First-principles data

Within r2SCAN, Ac₂Al₉ in Cmcm is found to have a magnetic moment per atom of 0.00 Bohr magnetons per atom.